r2SCAN on HSE06 geometries predicts that vanadium (V, which isn't a vacancy) on B's site in BN (F-43m) (charge +1, spin 1/2, about D2d symmetry, nucleus: B with 4 N at 1.54 to 1.57 Å, 2.62 Å from the atom with the most spin, mean of 4 alike) (remark: in a test radical the isotropic part was over 25% off the all-electron value) has an isotropic hyperfine parameter a for ¹¹B of 0.10 MHz and a b(¹¹B) (A∥ = a + 2b) of 1.24 MHz.
RPBE ΔSCF on r2SCAN+rVV10 geometries predicts that an F atom (bonded to C; one of 6 alike) of intact adsorbed hexafluoroacetylacetone (enol) on O-precovered Ru(0001) (0.25 ML, hcp sites, 2×2) (coverage 0.99 × 10¹⁴ cm⁻²) (remark: not checked against measurements) has a core-level F 1s binding-energy shift (relative to F bonded to C in gaseous Hhfac, a mean over 6 such atoms, after adding the adsorbate-free surface's work function) of -2.03 eV.
HSE06 gives a Ge-for-Zr substitution adjacent to a Si-for-Zr substitution in monoclinic zirconia (P21/c, #14) (charge -1, spin 1/2, about C1 symmetry, nucleus: O with 3 Zr at 2.12 to 2.19 Å, 2.57 Å from the atom with the most spin) (remark: this charge is never the stable one) an a_iso(¹⁷O) of -72.8 MHz, a ¹⁷O dipolar hyperfine coupling T (A∥ = a_iso + 2T) of -12.8 MHz, a ¹⁷O nuclear quadrupole coupling e²Qq/h of -0.54 MHz, a quadrupole asymmetry parameter of 0.30, an atomic spin population (Voronoi partitioning) of 0.093 electrons and a s-orbital spin population in the atom's PAW sphere of 0.009 electrons.
r2SCAN-D4//ωB97X-D3(BJ) predicts that the reactant complex of the gas-phase protolysis Mo(NH2)F5 + NH3 → Mo(NH2)2F4 + HF (singlet) (remark: not checked against measurements) has a H_rel (298 K, separated reactants as zero) of -66.4 kJ mol⁻¹.
PBE0-D3(BJ)//ωB97X-D3(BJ) predicts that the gas-phase ion-pair formation e⁻ + Mo(NtBu)2(NMe2)2 → Mo(NtBu)2(NMe2)⁻ + NMe2⁺ (rearranged) + e⁻ (remark: not checked against measurements) has a thermochemical onset at 0 K of 8.02 eV.
HSE06 predicts that Se on Si's site next to interstitial Ni in diamond cubic Si (Fd-3m) (charge +1, spin 1/2, about Cs symmetry, nucleus: Si with 3 Si at 2.33 to 2.35 Å and 1 Se at 2.46 Å, 4.14 Å from the atom with the most spin) (remark: probably depends on the cell's size; the isotropic part lacks core polarization) has a smallest-magnitude principal value of the ²⁹Si hyperfine tensor of -6.96 MHz, a median-magnitude eigenvalue of A(²⁹Si) of -7.36 MHz and a ²⁹Si A-tensor eigenvalue of greatest magnitude of -40.3 MHz.
PBEsol gives a single adatom of Co on Cu(100) with one quarter of its top-layer sites taken by Pb (remark: not checked against measurements; the adatom is metastable, as it's lower once it enters or rearranges the surface; the added element's arrangement is assumed) a surface migration energy by the hopping mechanism, easiest direction of 0.588 eV and an activation barrier for atomic exchange between the adatom and the surface layer of 0.266 eV.
r2SCAN predicts that Ag at the Σ9 symmetric tilt grain boundary with [1-10] tilt axis and (114) habit plane in fcc Rh (one impurity atom per 1.23 nm²) (remark: this method missed its lab check) has an E_seg,min (from a bulk Rh substitutional site, negative if bound) of -0.80 eV.
rev-vdW-DF2//r2SCAN+rVV10 gives CF4 adsorbed on monolayer WS2 (freestanding) (molecular adsorption, coverage 0.72 nm⁻²) (remark: not checked against measurements) an Ead (negative values indicate attraction to the surface) of -0.15 eV.
r2SCAN gives an interstitial C atom in hexagonal Ta5N6 (P63/mcm, #193) (most stable site: C substituting for N with the N atom pushed out, C with 1 N neighbours, N atoms relaxed off their lattice sites) (remark: the real crystal is probably full of vacancies, unlike this ideal one) a minimum C-N distance of 1.38 Å and a C–vacancy distance (vacancy on the nearest ideal N site) of 0.23 Å.
DD-r2SCAN gives Ge on C's site next to N on C's site in C (Fd-3m) (in its lowest form at each charge) a lowest eigenvalue of the elastic dipole tensor in charge state 0 (positive for lattice expansion) of 25.2 eV, an intermediate eigenvalue of the elastic dipole tensor in charge state 0 (positive for lattice expansion) of 30.0 eV and a maximum eigenvalue of the elastic dipole tensor Pij for q = 0 (positive = expansive) of 53.0 eV.
rev-vdW-DF2 gives the transition state for diffusion of S into the Si-terminated PtSi(011) surface (axes b < a < c, 1.3 S atoms/nm², between its most stable site up to 2.37 Å deep and that 2.37 to 4.73 Å deep) (remark: the saddle leads to a state with a displaced host atom) a vibrational wavenumber of S in the frozen host (lower of two modes normal to the path) of 261 cm^-1 and a ν⊥(S) (higher of two modes perpendicular to the path, fixed host) of 320 cm^-1.
r2SCAN gives As replacing Al near the interface between an Al2O3 overlayer and cation-terminated In0.5Ga0.5As(001) (5.8 Å into the amorphous Al2O3 from interface 1, the upper cation-terminated (001) face of In0.5Ga0.5As against Al2O3, at a site bonded to 5 O) (remark: one site in one model; shallow levels aren't counted; includes a wider rearrangement of the stack) a lowest-energy charge state over the entire In0.5Ga0.5As bandgap of 0.00 e.
TASK predicts that an S vacancy with added 2 H near the interface of amorphous Al2O3 on monolayer MoS2 (1.5 Å into the monolayer MoS2 from interface 1) (remark: one site in one model; one charge is only metastable; the same calculation in HSE06 missed its lab check) has a trap energy above the valence band of 1L MoS2, 0/-1 transition of 2.09 eV.
rev-vdW-DF2 predicts that an ordered monolayer of the phosphonic acid C6H2F5O3P (R-PO(OH)2 → RPO3H* + ½ H2, R = pentafluorophenyl) on bare NiAl(110) (4.33 molecules per nm², 2 per cell) (remark: this kind of calculation missed its lab check; such changes were mostly too negative) has a ΔWF upon coating of -0.43 eV.
r2SCAN+rVV10 gives As substituting for Si at the coincidence interface of tetragonal MoSi2(110) with two sheets of graphene (one solute atom per 0.71 nm², matched at 4:13 surface cells, rotated by 13.9°, graphene strained by 2.1% and 1.8%) (remark: not checked against measurements; an idealized interface, with no sites tried inside the graphene) an energy of the solute at its most stable segregation site minus that on a substitutional site in bulk MoSi2 of -0.80 eV.
PBE0-D3(BJ)/SMD//B3LYP-D4 predicts that the Si-Si oxidation step for Si in NH3/H2O2/H2O solution (cluster model: SiH2F-SiH3) (+3 explicit H2O, [etchant] = 1 mol/L, preassociated, alternative to the lowest path, stepwise oxidation) (remark: this method missed its lab check) has a Gibbs free energy of activation ΔG‡ at 25 °C for the greatest climb from the reactants or any previously reached minimum of 27.5 kJ mol⁻¹.
rev-vdW-DF2 with HSE06 band edges predicts that a Cd-for-Te substitution in α-tellurium dioxide (P41212, #92) (chemical potentials referenced to the elemental phases) (remark: not checked against measurements) has a defect formation energy E^f for a mid-gap Fermi level of 0.23 eV and a lowest-formation-energy charge state at midgap of -2 e.
r2SCAN predicts that an O atom (neighbours Ga at 1.86 Å (which has 4 O), Zn at 1.91 Å (4 O), In at 2.03 Å (5 O); 2.88 Å from the defect) at an O vacancy holding one H (charge -1; as H on metal; the missing O was bonded to 1 In, 1 Ga and 2 Zn; nearest metals In at 1.6 Å, Ga at 1.6 Å, Zn at 2.5 Å, Ga at 2.9 Å and Zn at 2.9 Å) in amorphous In-Ga-Zn oxide (In:Ga:Zn = 1:1:2) (remark: not checked against measurements; a learned potential made the glass; metals trap two of the electrons, and in HSE06 such forms are almost never as stable as charge +1; without the cell's charged background, about 0.2 eV higher per unit of positive charge; with the core hole its sign may differ) has an initial-state O 1s core-level binding energy shift relative to the O average in the defect-free film of -0.43 eV and an initial-state chemical shift of the O 1s XPS binding energy from the same atom's defect-free value of -0.60 eV.
RPBE//r2SCAN+rVV10 gives the etch step SF6(g) → 2 F (each on 1 Ru) + SF4 (near the surface, with no covalent bond to it) (SF6 breaking its S-F bond) on unpassivated RuO2(110) surface (cell area 1.18 nm²) (remark: not checked against measurements; its electronic state is in doubt; r2SCAN+rVV10's magnetism here may be an artefact) a barrier height measured from the adsorbed state of 0.22 eV, a transition state energy with respect to the separated reactants of 0.59 eV, a transition-state energy relative to the final state, ETS − EFS of 1.93 eV and a highest overall barrier between any state and a later state on the energy profile of 0.59 eV.
ωB97X-D3(BJ) predicts that the protolytic cleavage of a ligand from RuCl4 by (CH3)2NNH2 yielding Ru(CH3N(CH3)NH)Cl3 and HCl in the gas phase (remark: a ground state's spin is unsure) has an entropy change from separated reactants to the transition state on the singlet potential energy surface at 298 K and 1 bar of -191.9 J/(mol K) and a ΔZPE‡ (singlet, relative to separated reactants) of -4.0 kJ mol⁻¹.
r2SCAN-D4/SMD//B3LYP-D4 gives the aqueous cleavage of the Si-Ge bond of SiH2-Ge on an edge of a ten-atom cage cut from silicon and capped with H, as on a (100) face, with Si elsewhere (a cluster model of SiGe) by HF2⁻ (microsolvated by 3 extra waters, 1 mol/L etchant, associative route) (remark: this method missed its lab check; the change with temperature is unreliable; rough, as its top isn't a saddle; ωB97M-V's barriers for Ge and SiGe are far above those from measured etch rates) a log10(k_Eyring/s⁻¹) per bond at 80 °C with 1 mol/L etchant of 0.5.
r2SCAN+rVV10 predicts that a top Zr atom (originally bonded to 6 F) carrying 3 OH (the surface has 3 F fewer) on (100) crystal plane of beta-phase ZrF4, as a surface (cell area 1.54 nm²) has a Zr Bader charge of 2.80 e, a Q_Bader(ligands, total) of -1.88 e, a displacement of the Zr atom away from the surface of 0.06 Å, a shortest bond distance from the Zr atom to the surface of 2.09 Å and a number of bonds anchoring the zirconium atom to the surface that remain of 3.
PBEsol (partly with r2SCAN force constants) + T-matrix gives Ti on In's site in zinc-blende InAs (F-43m) (charge +1) (remark: not checked against measurements; the defect's scattering is probably a little low; a charged defect's resonance can depend on the cell's size; the host's gap nearly or wholly closes in this functional) a lowest resonant phonon-scattering frequency, sharp or broad, from the scattering phase shifts of 1.8 THz.